{"formula": "In4GeS4", "sg": "Pa-3, #205", "xc": "r2SCAN", "CBM effective mass [m0]": 0.18}